harmonic transition-state theory on r²SCAN+rVV10//rev-vdW-DF2 gives I atom transfer from adsorbed AlI2 to the Al-terminated NiAl(100) surface, leaving AlI* (remark: the same calculation in rev-vdW-DF2 missed its lab check on barriers; an adsorbate has partly split) a log10 of the forward rate constant in s⁻¹ (200 °C) of 11.1, a log10 of the forward rate constant in s⁻¹ (300 °C) of 11.2 and a log10 of the forward rate constant in s⁻¹ (400 °C) of 11.3.
harmonic transition-state theory on rev-vdW-DF2 predicts that the decomposition of chemisorbed or physisorbed SiFCH3 to surface-bound SiCH3 and F on Co/Si-terminated CoSi2(110) (remark: this method missed its lab check on barriers) has a log10 of the forward rate constant in s⁻¹ (200 °C) of 6.1, a log10 of the forward rate constant in s⁻¹ (300 °C) of 7.3, a log10 of the forward rate constant in s⁻¹ (400 °C) of 8.0 and a log10 of the backward rate constant in s⁻¹ (300 °C, per site at unit coverages) of 5.1.
harmonic transition-state theory on RPBE//rev-vdW-DF2 gives the reaction MoH2(EtCp)2* → MoH2(cyclo[C(CH2CH2)CHCHCHCH])(EtCp)* + H* on Mo(110) precovered with 1.7 (EtCp) per nm² (1.75 nm² cell) (remark: an adsorbate's ring lies on the surface, and has nearly left its metal; may be too fast, as any rise to the separated fragments isn't counted) a log10 of the forward rate constant in s⁻¹ (200 °C) of -4.4, a log10 of the forward rate constant in s⁻¹ (300 °C) of -1.6 and a log10 of the forward rate constant in s⁻¹ (400 °C) of 0.5.
harmonic transition-state theory on optB88-vdW//rev-vdW-DF2 gives the reaction Ti(N(CH3)2)2Cl2* → Ti(CH3NCH2)(N(CH3)2)Cl2* + H* on Al-terminated γ-TiAl(110) precovered with 7.3 Cl per nm² (1.37 nm² cell) (remark: the same calculation in rev-vdW-DF2 missed its lab check on clean surfaces' barriers; the surface itself rearranges; the layer rearranges into a lower form than its reference; the layer has a lower arrangement that the search missed; the barrier may be too high, as the path starts above the reactants' lowest state; counts from the reactant's rearranged layer; the top may be too high, as its layer is in a higher form than the reactant's; the search may have missed a lower arrangement of the layer; may include a further rebuilding of the surface; the layer is metastable; the barrier may be too low, as DFT didn't follow the whole path; may be too fast, as any rise to the separated fragments isn't counted) a log10 of the forward rate constant in s⁻¹ (200 °C) of -1.5, a log10 of the forward rate constant in s⁻¹ (300 °C) of 0.3 and a log10 of the forward rate constant in s⁻¹ (400 °C) of 1.6.
harmonic transition-state theory on r²SCAN+rVV10//rev-vdW-DF2 predicts that SiH3CH3(ads) → CH3(ads) + SiH3(ads) on Si-terminated MoSi2(112) (tetragonal phase) precovered with 19.4×10¹⁴ Mo atoms/cm² (1.24 nm² cell) (remark: the same calculation in rev-vdW-DF2 missed its lab check on clean surfaces' barriers; an adsorbed state may be short-lived; it may split as it lands) has a log10 of the forward rate constant in s⁻¹ (200 °C) of 9.2, a log10 of the forward rate constant in s⁻¹ (300 °C) of 9.7 and a log10 of the forward rate constant in s⁻¹ (400 °C) of 10.1.
harmonic transition-state theory on rev-vdW-DF2 predicts that the reaction Si2Cl6* → 2 SiCl3* on Si-terminated C54-TiSi2(111) precovered with 8.8 Si per nm² (1.36 nm² cell) (remark: this method missed its lab check on clean surfaces' barriers; DFT didn't follow the whole path) has a log10 of the forward rate constant in s⁻¹ (200 °C) of 2.1, a log10 of the forward rate constant in s⁻¹ (300 °C) of 4.0, a log10 of the forward rate constant in s⁻¹ (400 °C) of 5.3, a log10 of the backward rate constant in s⁻¹ (300 °C, per site at unit coverages) of -5.3 and a log10 of the reaction probability per collision from the gas (300 °C) of -8.7.
harmonic transition-state theory on rev-vdW-DF2 gives the reaction Si2H6* → SiH3SiH2* + H* on Ni-terminated δ-Ni2Si(100) (axes b < a < c) precovered with 13.4 Si per nm² (1.05 nm² cell) (remark: this method missed its lab check on clean surfaces' barriers; the surface itself rearranges) a log10 of the forward rate constant in s⁻¹ (200 °C) of 7.2, a log10 of the forward rate constant in s⁻¹ (300 °C) of 8.0, a log10 of the forward rate constant in s⁻¹ (400 °C) of 8.6, a log10 of the backward rate constant in s⁻¹ (300 °C, per site at unit coverages) of -3.1 and a log10 of the reaction probability per collision from the gas (300 °C) of -3.4.
harmonic transition-state theory on optB88-vdW//rev-vdW-DF2 predicts that (CH3)3CNH2* dissociation into CH3C(CH2)(CH3)NH2* + H* on the Ru(0001) surface at an acac coverage of 2.5 nm⁻² (1.59 nm² cell, acac: acetylacetonate) (remark: the same calculation in rev-vdW-DF2 missed its lab check on clean surfaces' barriers; may be too fast, as any rise to the separated fragments isn't counted) has a log10 of the forward rate constant in s⁻¹ (200 °C) of 9.8, a log10 of the forward rate constant in s⁻¹ (300 °C) of 10.2 and a log10 of the forward rate constant in s⁻¹ (400 °C) of 10.5.
harmonic transition-state theory on rev-vdW-DF2 gives the splitting of Al(CH2CHCH2)(CH3)* into Al(CH2CHCH2)* and CH3* on the Ni2Al3(10-11) surface with aluminum as the outermost layer (remark: this method missed its lab check on barriers; the barrier may be too low, as DFT didn't follow the whole path) a log10 of the forward rate constant in s⁻¹ (200 °C) of 5.2, a log10 of the forward rate constant in s⁻¹ (300 °C) of 6.4, a log10 of the forward rate constant in s⁻¹ (400 °C) of 7.3 and a log10 of the backward rate constant in s⁻¹ (300 °C, per site at unit coverages) of 4.4.
harmonic transition-state theory on rev-vdW-DF2 predicts that amidine formation on Co(0001) via Me-amd(ad) + CH3CH2OH(ad) → HMe-amd(ad) + CH3CH2O(ad) (HMe-amd: N,N'-dimethylacetamidine, Me-amd: N,N'-dimethylacetamidinate) (remark: this method missed its lab check on barriers) has a log10 of the forward rate constant in s⁻¹ (200 °C, per site at unit coverages) of 11.5, a log10 of the forward rate constant in s⁻¹ (300 °C, per site at unit coverages) of 11.5, a log10 of the forward rate constant in s⁻¹ (400 °C, per site at unit coverages) of 11.5 and a log10 of the backward rate constant in s⁻¹ (300 °C, per site at unit coverages) of 9.6.
harmonic transition-state theory on rev-vdW-DF2 gives the reaction Rh(EtCp)(chd)* → Rh(cyclo[CH2CHCHCHCHCH])(EtCp)* + H* on Rh(111) precovered with 7.6 O per nm² (1.57 nm² cell, chd: 1,3-cyclohexadiene) (remark: this method missed its lab check on clean surfaces' barriers; the layer rearranges into a lower form than its reference; includes a transfer of charge that depends on the cell, and is probably overstated; the layer has a lower arrangement that the search missed; counts from the reactant's rearranged layer; the top may be too high, as its layer is in a higher form than the reactant's; the search may have missed a lower arrangement of the layer; may be too fast, as any rise to the separated fragments isn't counted) a log10 of the forward rate constant in s⁻¹ (200 °C) of 10.4, a log10 of the forward rate constant in s⁻¹ (300 °C) of 10.8 and a log10 of the forward rate constant in s⁻¹ (400 °C) of 11.0.
harmonic transition-state theory on rev-vdW-DF2 predicts that SiI2CH3* → CH3* + SiI2* on the Si-terminated HfSi(210) surface (b < c < a) (remark: this method missed its lab check on barriers; only an estimate, as no saddle converged) has a log10 of the forward rate constant in s⁻¹ (200 °C) of -6.7, a log10 of the forward rate constant in s⁻¹ (300 °C) of -3.2, a log10 of the forward rate constant in s⁻¹ (400 °C) of -0.7 and a log10 of the backward rate constant in s⁻¹ (300 °C, per site at unit coverages) of 2.6.
harmonic transition-state theory on RPBE//rev-vdW-DF2 gives the reaction Ir(acac)(CO)2* → Ir(CO)2* + acac* on Ir(111) precovered with 5.6 CO per nm² (1.61 nm² cell, acac: acetylacetonate) (remark: DFT didn't follow the whole path; may be too fast, as any rise to the separated fragments isn't counted; the reactant is unbound in this method, so this means little) a log10 of the forward rate constant in s⁻¹ (200 °C) of -6.2, a log10 of the forward rate constant in s⁻¹ (300 °C) of -2.8 and a log10 of the forward rate constant in s⁻¹ (400 °C) of -0.4.
harmonic transition-state theory on rev-vdW-DF2 gives the reaction Mo(NH2)I2* + H* → Mo(NH2)I* + HI* on Mo/N-terminated β-Mo2N(001) (remark: this method missed its lab check on barriers; the program warned about an electronic state; no saddle, and the path may rise further) a log10 of the forward rate constant in s⁻¹ (200 °C, per site at unit coverages) of -7.2, a log10 of the forward rate constant in s⁻¹ (300 °C, per site at unit coverages) of -3.5, a log10 of the forward rate constant in s⁻¹ (400 °C, per site at unit coverages) of -1.0 and a log10 of the backward rate constant in s⁻¹ (300 °C, per site at unit coverages) of 12.1.
harmonic transition-state theory on rev-vdW-DF2 gives the elementary step SiH2* + * → SiH* + H* on Pt(111) (remark: this method missed its lab check on barriers; the saddle is mainly another motion than the bond's breaking) a log10 of the forward rate constant in s⁻¹ (200 °C) of 12.5, a log10 of the forward rate constant in s⁻¹ (300 °C) of 12.5, a log10 of the forward rate constant in s⁻¹ (400 °C) of 12.5 and a log10 of the backward rate constant in s⁻¹ (300 °C, per site at unit coverages) of 4.8.
harmonic transition-state theory on r²SCAN+rVV10//rev-vdW-DF2 predicts that SiH3Cl* dissociation to SiH2Cl* + H* on the Co/Si termination of CoSi(100), EtCp-precovered at 1.9 nm⁻² (1.56 nm² cell) (remark: the same calculation in rev-vdW-DF2 missed its lab check on clean surfaces' barriers; it may split as it lands; the slab's lower magnetic state isn't used) has a log10 of the forward rate constant in s⁻¹ (200 °C) of 8.5, a log10 of the forward rate constant in s⁻¹ (300 °C) of 9.4 and a log10 of the forward rate constant in s⁻¹ (400 °C) of 10.1.
harmonic transition-state theory on rev-vdW-DF2 predicts that SiH3Cl(ads) → SiH2Cl(ads) + H(ads) on Me-amd-precovered (1.9 nm⁻²) Ni/Si-terminated NiSi(111) (1.54 nm² cell, Me-amd: N,N'-dimethylacetamidinate) (remark: this method missed its lab check on clean surfaces' barriers; an adsorbed state may be short-lived; the layer rearranges into a higher form than its reference, and a lower one may exist; the search may have missed a lower arrangement of the layer; the barrier may be too low, as DFT didn't follow the whole path; getting through the layer probably has a higher barrier) has a log10 of the forward rate constant in s⁻¹ (200 °C) of 10.8, a log10 of the forward rate constant in s⁻¹ (300 °C) of 10.9 and a log10 of the forward rate constant in s⁻¹ (400 °C) of 11.0.
harmonic transition-state theory on r²SCAN+rVV10//rev-vdW-DF2 predicts that Al(CH3)2Cl* dissociation to Al(CH3)2* and Cl* on the Al/Sc-terminated Al3Sc(111) surface at a preadsorbed N(CH3)2 coverage of 4.3 nm⁻² (1.16 nm² cell) (remark: the same calculation in rev-vdW-DF2 missed its lab check on clean surfaces' barriers; the surface itself rearranges; the layer rearranges into a higher form than its reference, and a lower one may exist; an adsorbed state may be short-lived; the barrier may be far too high, as the path may not begin at the reactant's lowest pose; a lower path, on which other bonds change too, may exist; may be too fast, as any rise to the separated fragments isn't counted) has a log10 of the forward rate constant in s⁻¹ (200 °C) of -2.9, a log10 of the forward rate constant in s⁻¹ (300 °C) of -0.3 and a log10 of the forward rate constant in s⁻¹ (400 °C) of 1.6.
harmonic transition-state theory on rev-vdW-DF2 predicts that the reaction Si2H6* → SiH3SiH2* + H* on Si-terminated tetragonal WSi2(112) precovered with 8.0 Cl per nm² (1.24 nm² cell) (remark: this method missed its lab check on clean surfaces' barriers; the surface itself rearranges; the layer has a lower arrangement that the search missed; the saddle has no imaginary mode on a rigid slab; may include a further rebuilding of the surface) has a log10 of the forward rate constant in s⁻¹ (200 °C) of 4.7, a log10 of the forward rate constant in s⁻¹ (300 °C) of 5.7 and a log10 of the forward rate constant in s⁻¹ (400 °C) of 6.3.
harmonic transition-state theory on r²SCAN+rVV10//rev-vdW-DF2 gives the reaction AlH(CH3)2* → AlH(CH3)* + CH3* on Al/Ir-terminated IrAl(110) precovered with 2.9 CH2CHCH2 per nm² (1.02 nm² cell) (remark: the same calculation in rev-vdW-DF2 missed its lab check on clean surfaces' barriers; the barrier may be far too high, as the path may not begin at the reactant's lowest pose) a log10 of the forward rate constant in s⁻¹ (200 °C) of -1.6, a log10 of the forward rate constant in s⁻¹ (300 °C) of 0.9, a log10 of the forward rate constant in s⁻¹ (400 °C) of 2.7 and a log10 of the reaction probability per collision from the gas (300 °C, if the layer doesn't block it) of 0.0.
harmonic transition-state theory on r²SCAN+rVV10//rev-vdW-DF2 gives the reaction Al(C2H5)Cl* → Al(C2H5)* + Cl* on Al/Cu-terminated θ-CuAl2(101) (remark: the same calculation in rev-vdW-DF2 missed its lab check on barriers; the surface itself rearranges) a log10 of the forward rate constant in s⁻¹ (200 °C) of 10.2, a log10 of the forward rate constant in s⁻¹ (300 °C) of 10.5, a log10 of the forward rate constant in s⁻¹ (400 °C) of 10.8 and a log10 of the backward rate constant in s⁻¹ (300 °C, per site at unit coverages) of 8.9.
harmonic transition-state theory on r²SCAN+rVV10//rev-vdW-DF2 predicts that the reaction TiCpCl2* → TiCpCl* + Cl* on Si-terminated TiSi(210) (axes b < c < a) (remark: the same calculation in rev-vdW-DF2 missed its lab check on barriers) has a log10 of the forward rate constant in s⁻¹ (200 °C) of 8.4, a log10 of the forward rate constant in s⁻¹ (300 °C) of 9.2, a log10 of the forward rate constant in s⁻¹ (400 °C) of 9.8 and a log10 of the backward rate constant in s⁻¹ (300 °C, per site at unit coverages) of 11.5.
harmonic transition-state theory on rev-vdW-DF2 predicts that the reaction SiH3N(CH3)2* → N(CH3)2* + SiH3* on Si-terminated MnP-type RhSi(011) (b < a < c) with 12.6 Si per nm² preadsorbed (1.58 nm² cell) (remark: this method missed its lab check on clean surfaces' barriers; the surface itself rearranges; the search may have missed a lower arrangement of the layer; DFT didn't follow the whole path) has a log10 of the forward rate constant in s⁻¹ (200 °C) of 8.0, a log10 of the forward rate constant in s⁻¹ (300 °C) of 8.8, a log10 of the forward rate constant in s⁻¹ (400 °C) of 9.4, a log10 of the backward rate constant in s⁻¹ (300 °C, per site at unit coverages) of 3.0 and a log10 of the reaction probability per collision from the gas (300 °C) of -2.4.
harmonic transition-state theory on optB88-vdW//rev-vdW-DF2 gives the reaction Si2Cl6* → 2 SiCl3* on Si-terminated Mo3Si(110) precovered with 3.0 N(CH3)2 per nm² (1.35 nm² cell) (remark: the same calculation in rev-vdW-DF2 missed its lab check on clean surfaces' barriers; the layer rearranges into a higher form than its reference, and a lower one may exist; no saddle was found on the path; may be too fast, as any rise to the separated fragments isn't counted) a log10 of the forward rate constant in s⁻¹ (200 °C) of 1.6, a log10 of the forward rate constant in s⁻¹ (300 °C) of 3.6, a log10 of the forward rate constant in s⁻¹ (400 °C) of 4.9 and a log10 of the reaction probability per collision from the gas (300 °C, if the layer doesn't block it) of -8.1.
harmonic transition-state theory on r²SCAN+rVV10//rev-vdW-DF2 predicts that the reaction Hf(N(CH3)2)4(NH)* → Hf(N(CH3)2)3(NH)* + N(CH3)2* on Hf/N-terminated HfN(100) (remark: the same calculation in rev-vdW-DF2 missed its lab check on barriers) has a log10 of the forward rate constant in s⁻¹ (200 °C) of 6.1, a log10 of the forward rate constant in s⁻¹ (300 °C) of 7.4, a log10 of the forward rate constant in s⁻¹ (400 °C) of 8.3 and a log10 of the backward rate constant in s⁻¹ (300 °C, per site at unit coverages) of 2.2.
harmonic transition-state theory on rev-vdW-DF2 predicts that the reaction AlCl3* → AlCl2* + Cl* on Al-terminated Al3Ti(110) precovered with 17.9 Ti per nm² (1.4 nm² cell) (remark: this method missed its lab check on clean surfaces' barriers; the surface itself rearranges; the program warned about an electronic state; an adsorbed state may be short-lived; it may split as it lands; may be too fast, as any rise to the separated fragments isn't counted) has a log10 of the forward rate constant in s⁻¹ (200 °C) of 11.9, a log10 of the forward rate constant in s⁻¹ (300 °C) of 12.1 and a log10 of the forward rate constant in s⁻¹ (400 °C) of 12.2.
harmonic transition-state theory on rev-vdW-DF2 predicts that the elementary step SiH3N(CH3)2* → N(CH3)2* + SiH3* over the Si termination of NbSi2(10-12) in the presence of preadsorbed bromine (6.5 atoms/nm²) (1.53 nm² cell) (remark: this method missed its lab check on clean surfaces' barriers; the surface itself rearranges; may be too fast, as any rise to the separated fragments isn't counted) has a log10 of the forward rate constant in s⁻¹ (200 °C) of -9.4, a log10 of the forward rate constant in s⁻¹ (300 °C) of -6.2, a log10 of the forward rate constant in s⁻¹ (400 °C) of -3.9 and a log10 of the reaction probability per collision from the gas (300 °C, if the layer doesn't block it) of -18.9.
harmonic transition-state theory on r²SCAN+rVV10//rev-vdW-DF2 gives the reaction CH4* → CH3* + H* on Al/Co-terminated CoAl(110) precovered with 4.4 AlCl per nm² (0.91 nm² cell) (remark: the same calculation in rev-vdW-DF2 missed its lab check on clean surfaces' barriers; the program warned about an electronic state; the slab's lower magnetic state isn't used) a log10 of the forward rate constant in s⁻¹ (200 °C) of 5.3, a log10 of the forward rate constant in s⁻¹ (300 °C) of 6.2 and a log10 of the forward rate constant in s⁻¹ (400 °C) of 6.8.
harmonic transition-state theory on optB88-vdW//rev-vdW-DF2 gives F atom transfer from adsorbed SiFI2 to the Si-terminated Mo5Si3(110) surface, leaving SiI2* (remark: the same calculation in rev-vdW-DF2 missed its lab check on barriers) a log10 of the forward rate constant in s⁻¹ (200 °C) of 4.9, a log10 of the forward rate constant in s⁻¹ (300 °C) of 6.2, a log10 of the forward rate constant in s⁻¹ (400 °C) of 7.2 and a log10 of the backward rate constant in s⁻¹ (300 °C, per site at unit coverages) of 5.9.
harmonic transition-state theory on optB88-vdW//rev-vdW-DF2 predicts that the surface step TiO(CH3CH(CH3)O)2* → TiO(CH3CH(CH3)O)* + CH3CH(CH3)O* on the N/Ti-terminated TiN(100) surface (remark: the same calculation in rev-vdW-DF2 missed its lab check on barriers) has a log10 of the forward rate constant in s⁻¹ (200 °C) of -7.8, a log10 of the forward rate constant in s⁻¹ (300 °C) of -4.2, a log10 of the forward rate constant in s⁻¹ (400 °C) of -1.8 and a log10 of the backward rate constant in s⁻¹ (300 °C, per site at unit coverages) of 5.8.
harmonic transition-state theory on optB88-vdW//rev-vdW-DF2 predicts that Ru(CO)5* dissociation to Ru(CO)4* and CO* on Al-precovered, Al-terminated RuAl(100) (14.9 added atoms/nm²) (1.61 nm² cell) (remark: the same calculation in rev-vdW-DF2 missed its lab check on clean surfaces' barriers; an adsorbed state may be short-lived; the surface itself rearranges; the layer is metastable; may be too fast, as any rise to the separated fragments isn't counted; further bonds break past the saddle) has a log10 of the forward rate constant in s⁻¹ (200 °C) of 11.2, a log10 of the forward rate constant in s⁻¹ (300 °C) of 11.4 and a log10 of the forward rate constant in s⁻¹ (400 °C) of 11.6.
harmonic transition-state theory on optB88-vdW//rev-vdW-DF2 predicts that the reaction Al(N(CH3)2)3* + ZrI4* → Al(N(CH3)2)3I* + ZrI3* on Al-terminated D023-ZrAl3(110) (remark: the same calculation in rev-vdW-DF2 missed its lab check on barriers; a lower path, on which other bonds change too, may exist) has a log10 of the forward rate constant in s⁻¹ (200 °C, per site at unit coverages) of -2.8, a log10 of the forward rate constant in s⁻¹ (300 °C, per site at unit coverages) of -0.1, a log10 of the forward rate constant in s⁻¹ (400 °C, per site at unit coverages) of 1.8 and a log10 of the backward rate constant in s⁻¹ (300 °C, per site at unit coverages) of 5.1.